Cu4Pd2AuSn (Amm2)
functional: r2SCAN
Pd–neighbour distance averaged over the 12 closest atoms: 2.723 Å

MnFePd2PtNi3 (Pmmm)
functional: PBEsol
Pd–neighbour distance averaged over the 12 closest atoms: 2.609 Å

Nb4Pd5Pt (Amm2)
functional: r2SCAN
Pd–neighbour distance averaged over the 12 closest atoms: 2.830 Å

MnPd5 (C2/m)
functional: r2SCAN
remark: not the ground state
Pd–neighbour distance averaged over the 12 closest atoms: 2.764 Å

Zr2PdPtGe2 (Pmc21)
functional: r2SCAN
Pd–neighbour distance averaged over the 12 closest atoms: 2.883 Å

Ni8PdAuSn2 (P-1)
functional: r2SCAN
Pd–neighbour distance averaged over the 12 closest atoms: 2.624 Å

PdPt4Te (Cm)
functional: PBEsol
Pd–neighbour distance averaged over the 12 closest atoms: 2.884 Å
Pt–neighbour distance averaged over the 12 closest atoms: 2.878 Å

Pt2CoPdNi12 (Fmm2)
functional: r2SCAN
Pd–neighbour distance averaged over the 12 closest atoms: 2.579 Å

Fe3Pd4Ni2 (C2/m)
functional: r2SCAN
Pd–neighbour distance averaged over the 12 closest atoms: 2.661 Å

Ni3PdCu8Si4 (Immm)
functional: r2SCAN
Pd–neighbour distance averaged over the 12 closest atoms: 2.592 Å